tetragonal Zn₂GeS₄ (I-42m, #121) was studied in DFT-r2SCAN, where its electric field gradient V_zz at Zn equals 0.66 ×10²¹ V/m², its η of the EFG at Zn equals 0.00, its modulus of the zinc nuclear quadrupole coupling e²Qq/h equals 1.96 MHz, its highest Zn NQR frequency equals 0.587 MHz, its electric field gradient V_zz at Ge equals 0.17 ×10²¹ V/m² and its η of the EFG at Ge equals 0.00.
tetragonal Ru₂YGeP (I4mm, #107) was studied in DFT-r2SCAN, where its electric field gradient V_zz at Y equals -6.63 ×10²¹ V/m², its η of the EFG at Y equals 0.00, its electric field gradient V_zz at Ru equals 2.28 ×10²¹ V/m², its η of the EFG at Ru equals 0.46, its modulus of the ruthenium nuclear quadrupole coupling e²Qq/h equals 25.4 MHz and its highest Ru NQR frequency equals 7.33 MHz.
Within r2SCAN+rVV10, monoclinic Bi₂Mg₂Ba₂Sb (C2/m, #12) is found to have an electric field gradient V_zz at Ba of 11.1 ×10²¹ V/m², a η of the EFG at Ba of 0.17, a modulus of the barium nuclear quadrupole coupling e²Qq/h of 63.3 MHz, a highest Ba NQR frequency of 31.8 MHz, an electric field gradient V_zz at Mg of -0.49 ×10²¹ V/m² and a η of the EFG at Mg of 0.73.
orthorhombic AlYSi (Cmcm, #63) was studied in DFT-r2SCAN, where its electric field gradient V_zz at Y equals -0.21 ×10²¹ V/m², its η of the EFG at Y equals 0.08, its electric field gradient V_zz at Al equals -1.72 ×10²¹ V/m², its η of the EFG at Al equals 0.41, its modulus of the aluminum nuclear quadrupole coupling e²Qq/h equals 6.09 MHz and its highest Al NQR frequency equals 1.77 MHz.
Within DFT-r2SCAN, Ti2AgAl (P4/mmm) is found to have an electric field gradient V_zz at Al of -2.30 ×10²¹ V/m², a η of the EFG at Al of 0.00, a modulus of the aluminum nuclear quadrupole coupling e²Qq/h of 8.16 MHz and a highest Al NQR frequency of 2.45 MHz.
trigonal Sn₃As₂S₆ (P-3, #147) was studied in r2SCAN+rVV10, where its electric field gradient V_zz at As equals -17.7 ×10²¹ V/m², its η of the EFG at As equals 0.00, its modulus of the arsenic nuclear quadrupole coupling e²Qq/h equals 133 MHz, its highest As NQR frequency equals 66.6 MHz, its electric field gradient V_zz at S equals 12.9 ×10²¹ V/m² and its η of the EFG at S equals 0.65.
Mg5FeO6 (C2/m) was studied in r2SCAN+U, where its electric field gradient V_zz at Fe equals 19.2 ×10²¹ V/m² and its η of the EFG at Fe equals 0.14.
tetragonal NiFeMn₂N (P4/mmm, #123) was studied in DFT-r2SCAN, where its electric field gradient V_zz at Mn equals -5.42 ×10²¹ V/m², its η of the EFG at Mn equals 0.26, its modulus of the manganese nuclear quadrupole coupling e²Qq/h equals 43.3 MHz, its highest Mn NQR frequency equals 12.8 MHz, its electric field gradient V_zz at Fe equals -7.78 ×10²¹ V/m² and its η of the EFG at Fe equals 0.00.
Within DFT-r2SCAN, TiTaFe2 (P4/mmm) is found to have an electric field gradient V_zz at Ti of -0.40 ×10²¹ V/m², a η of the EFG at Ti of 0.00, a modulus of the titanium nuclear quadrupole coupling e²Qq/h of 2.39 MHz, a highest Ti NQR frequency of 0.513 MHz, an electric field gradient V_zz at Ta of 2.33 ×10²¹ V/m² and a η of the EFG at Ta of 0.00.
triclinic LaCa₂Sr₆ (P-1, #2) was studied in DFT-r2SCAN, where its electric field gradient V_zz at La equals 1.29 ×10²¹ V/m², its η of the EFG at La equals 0.79, its modulus of the lanthanum nuclear quadrupole coupling e²Qq/h equals 6.43 MHz and its highest La NQR frequency equals 1.29 MHz.
Within DFT-r2SCAN, trigonal AlCr₈Nb₃ (P3m1, #156) is found to have an electric field gradient V_zz at Al of -0.01 ×10²¹ V/m².
monoclinic In₅ScLa₆ (P2/m, #10) was studied in DFT-r2SCAN, where its electric field gradient V_zz at Sc equals -2.09 ×10²¹ V/m², its η of the EFG at Sc equals 0.94, its modulus of the scandium nuclear quadrupole coupling e²Qq/h equals 11.1 MHz and its highest Sc NQR frequency equals 2.15 MHz.
orthorhombic ScGdO₃ (Pnma, #62) was studied in DFT-r2SCAN, where its electric field gradient V_zz at Gd equals -17.5 ×10²¹ V/m², its η of the EFG at Gd equals 0.62, its modulus of the gadolinium nuclear quadrupole coupling e²Qq/h equals 538 MHz, its highest Gd NQR frequency equals 286 MHz, its electric field gradient V_zz at Sc equals -1.17 ×10²¹ V/m² and its η of the EFG at Sc equals 0.95.
Within r2SCAN+rVV10, orthorhombic MgAgRbS₂ (Cmme, #67) is found to have an electric field gradient V_zz at Rb of -0.35 ×10²¹ V/m², a η of the EFG at Rb of 0.66, a modulus of the rubidium nuclear quadrupole coupling e²Qq/h of 1.12 MHz, a highest Rb NQR frequency of 0.597 MHz, an electric field gradient V_zz at Ag of -23.2 ×10²¹ V/m² and a η of the EFG at Ag of 0.38.
Within r2SCAN+U+rVV10, tetragonal FeK₃Cl₅ (I422, #97) is found to have an electric field gradient V_zz at Fe of 18.8 ×10²¹ V/m² and a η of the EFG at Fe of 0.31.
KBiCrCl6 (C2/c) was studied in r2SCAN+U+rVV10, where its electric field gradient V_zz at K equals -0.61 ×10²¹ V/m², its η of the EFG at K equals 0.32, its modulus of the potassium nuclear quadrupole coupling e²Qq/h equals 0.890 MHz, its highest K NQR frequency equals 0.453 MHz, its electric field gradient V_zz at Bi equals 11.5 ×10²¹ V/m² and its η of the EFG at Bi equals 0.08.
monoclinic Ga₄Ag₅Cu (C2/m, #12) was studied in DFT-r2SCAN, where its electric field gradient V_zz at Cu equals 1.33 ×10²¹ V/m², its η of the EFG at Cu equals 0.77, its modulus of the copper nuclear quadrupole coupling e²Qq/h equals 7.08 MHz and its highest Cu NQR frequency equals 3.88 MHz.
monoclinic Al₃Ta₂ (C2/m, #12) was studied in DFT-r2SCAN, where its electric field gradient V_zz at Ta equals -24.1 ×10²¹ V/m², its η of the EFG at Ta equals 0.21, its modulus of the tantalum nuclear quadrupole coupling e²Qq/h equals 1851 MHz and its highest Ta NQR frequency equals 395 MHz.
Within r2SCAN+rVV10, orthorhombic InPS₄ (C222₁, #20) is found to have an electric field gradient V_zz at In of -11.5 ×10²¹ V/m², a η of the EFG at In of 0.49, a modulus of the indium nuclear quadrupole coupling e²Qq/h of 214 MHz, a highest In NQR frequency of 34.9 MHz, an electric field gradient V_zz at P of -0.50 ×10²¹ V/m² and a η of the EFG at P of 0.50.
Within DFT-r2SCAN, tetragonal Ag₂SrSi₂ (P4/nmm, #129) is found to have an electric field gradient V_zz at Sr of 2.20 ×10²¹ V/m², a η of the EFG at Sr of 0.00, a modulus of the strontium nuclear quadrupole coupling e²Qq/h of 16.2 MHz and a highest Sr NQR frequency of 2.70 MHz.
Within r2SCAN+rVV10, trigonal ScPbRbCl₆ (P-31c, #163) is found to have an electric field gradient V_zz at Rb of 0.103 ×10²¹ V/m², a η of the EFG at Rb of 0.00, a modulus of the rubidium nuclear quadrupole coupling e²Qq/h of 0.333 MHz, a highest Rb NQR frequency of 0.167 MHz, an electric field gradient V_zz at Pb of 6.89 ×10²¹ V/m² and a η of the EFG at Pb of 0.00.
Within DFT-r2SCAN, tetragonal RuCoBaAs₂ (I-4m2, #119) is found to have an electric field gradient V_zz at As of 3.06 ×10²¹ V/m², a η of the EFG at As of 0.76, a modulus of the arsenic nuclear quadrupole coupling e²Qq/h of 23.0 MHz and a highest As NQR frequency of 12.6 MHz.
Within r2SCAN+rVV10, triclinic PdTeBrCl (P-1, #2) is found to have an electric field gradient V_zz at Te of 58.4 ×10²¹ V/m², a η of the EFG at Te of 0.26, an electric field gradient V_zz at Br of -17.9 ×10²¹ V/m², a η of the EFG at Br of 0.66, a modulus of the bromine nuclear quadrupole coupling e²Qq/h of 134 MHz and a highest Br NQR frequency of 71.6 MHz.
enargite-type Cu₃PSe₄ was studied in DFT-r2SCAN, where its electric field gradient V_zz at P equals 0.25 ×10²¹ V/m² and its η of the EFG at P equals 0.21.
hexagonal AlCu (P6/mmm, #191) was studied in DFT-r2SCAN, where its electric field gradient V_zz at Cu equals -2.98 ×10²¹ V/m², its η of the EFG at Cu equals 0.51, its modulus of the copper nuclear quadrupole coupling e²Qq/h equals 15.8 MHz and its highest Cu NQR frequency equals 8.26 MHz.
Within DFT-r2SCAN, monoclinic Ag₂CO₃ is found to have an electric field gradient V_zz at Ag of -10.4 ×10²¹ V/m², a η of the EFG at Ag of 0.79, an electric field gradient V_zz at C of 2.63 ×10²¹ V/m² and a η of the EFG at C of 0.16.
Within DFT-r2SCAN, orthorhombic NiMg₅La (Cmcm, #63) is found to have an electric field gradient V_zz at La of -8.20 ×10²¹ V/m², a η of the EFG at La of 0.38, a modulus of the lanthanum nuclear quadrupole coupling e²Qq/h of 40.9 MHz, a highest La NQR frequency of 8.63 MHz, an electric field gradient V_zz at Ni of 6.65 ×10²¹ V/m² and a η of the EFG at Ni of 0.31.
tetragonal Al₂GaSc₅ (I4/mcm, #140) was studied in DFT-r2SCAN, where its electric field gradient V_zz at Ga equals 0.16 ×10²¹ V/m², its η of the EFG at Ga equals 0.00, its modulus of the gallium nuclear quadrupole coupling e²Qq/h equals 0.670 MHz, its highest Ga NQR frequency equals 0.335 MHz, its electric field gradient V_zz at Al equals -1.55 ×10²¹ V/m² and its η of the EFG at Al equals 0.53.
orthorhombic PdBa₂F₆ (Cmce, #64) was studied in DFT-r2SCAN, where its electric field gradient V_zz at Ba equals 5.06 ×10²¹ V/m², its η of the EFG at Ba equals 0.35, its modulus of the barium nuclear quadrupole coupling e²Qq/h equals 28.9 MHz and its highest Ba NQR frequency equals 14.7 MHz.
monoclinic C₁₅H₂₀BrNO₃ (P2₁, #4) was studied in r2SCAN+rVV10, where its electric field gradient V_zz at N equals 10.7 ×10²¹ V/m², its η of the EFG at N equals 0.91, its modulus of the nitrogen nuclear quadrupole coupling e²Qq/h equals 5.30 MHz, its highest N NQR frequency equals 5.18 MHz, its electric field gradient V_zz at Br equals 74.1 ×10²¹ V/m² and its η of the EFG at Br equals 0.11.
Within r2SCAN+U, trigonal Mo₂CrAgO₈ (P-3m1, #164) is found to have an electric field gradient V_zz at Mo of 1.34 ×10²¹ V/m², a η of the EFG at Mo of 0.03, a modulus of the molybdenum nuclear quadrupole coupling e²Qq/h of 0.715 MHz and a highest Mo NQR frequency of 0.214 MHz.
tetragonal V₄Ni₄SrBaO₁₆ (I-4c2, #120) was studied in r2SCAN+U, where its electric field gradient V_zz at Ba equals -0.71 ×10²¹ V/m², its η of the EFG at Ba equals 0.00, its modulus of the barium nuclear quadrupole coupling e²Qq/h equals 4.03 MHz, its highest Ba NQR frequency equals 2.01 MHz, its electric field gradient V_zz at Sr equals -1.79 ×10²¹ V/m² and its η of the EFG at Sr equals 0.00.